formula, symmetry, system, functional, remark, vacuum work function [eV]
Y₆BS₅, "C2/m, No. 12", "(100) surface plane, 9.4 Å slab", SG4, -, 3.2
Pt₄S₃Se₅, -, "Bi substituting for Pt (site 4 of 4) in a sheet, dopant: Bi, 25%", r2SCAN meta-GGA, doubtful, 5.3
Zn₅Pd₄Rh, "P4/mmm, No. 123", "(101) surface plane, 5.9 Å slab", HSE06 hybrid DFT, -, 4.2
Zn₂BaSb₂, "P4/nmm, No. 129", "(100) surface plane, 10.1 Å slab", r2SCAN+SOC, -, 3.6
CuAuY₂Si₂, "P6̄m2, No. 187", "(112̄0) surface plane, 8.3 Å slab", SOGGA, -, 3.8
Au₃Co₂Ti₃, "P6̄2m, No. 189", "(101̄0) surface plane, 5.9 Å slab", r2SCAN meta-GGA, -, 4.0
Ni₃Si, "I4/mmm, No. 139", "(100) surface plane, 7.0 Å slab", HSE03, -, 4.7
AuHf₄GeN₂, "P6̄m2, No. 187", "(112̄0) surface plane, 8.0 Å slab", r2SCAN+SOC, -, 3.6
Pd3Ni, -, "(0001) film, about 9 Å thick, with Co for the outermost Pd", DFT (PBEsol), -, 4.9
Sc3Zr, -, "(0001) film, about 8 Å thick", LDA+SOC, -, 4.0
In₂S₂Se, -, "Sb substituting for Se in a sheet, dopant: Sb, 11.1%", r2SCAN meta-GGA, -, 6.2
Ni₂Pt₄Fe₃, "C2/m, No. 12", "(100) surface plane, 7.8 Å slab", DFT (PBEsol), -, 4.8
AgAl6, I4/mmm, "(101) surface, 8.6 Å film", TASK, -, 3.7
SnTe₂, "P3̄m1, No. 164", "(0001) surface plane, 17.1 Å slab", HSE06 hybrid DFT, -, 5.1
Y3Co, Pnma, "(100) surface, 10.3 Å film", MS1, -, 2.7
AuPtCa₂, "P4/mmm, No. 123", "(110) surface plane, 7.4 Å slab", r2SCAN meta-GGA, -, 3.1
SrPtAs, P-6m2, "(11-20) surface, 8.5 Å film", HSE06 hybrid DFT, -, 3.6
Pd₃Te₂, "Ibam, No. 72", "(010) surface plane, 16.4 Å slab", HSE06 hybrid DFT, -, 4.7
CoAlGe, P4/nmm, "(100) surface, 7.8 Å film", r2SCAN meta-GGA, -, 4.8
CuAgBa₂, "R3m, No. 160", "(112̄0) surface plane, 9.2 Å slab", r2SCAN+SOC, -, 2.5
CoNi2Sn4, C2/m, "(110) surface, 3.8 Å film", r2SCAN+rVV10, -, 4.6
Ir₂Cr, "Cmcm, No. 63", "(001) surface plane, 8.5 Å slab", r2SCAN+rVV10, -, 5.3
SnIr₂U₂, "P4/mbm, No. 127", "(100) surface plane, 3.8 Å slab", BEEF-vdW, -, 3.7
AgPt₅Mg₆, "P2/m, No. 10", "(001) surface plane, 20.5 Å slab", HISS, -, 4.3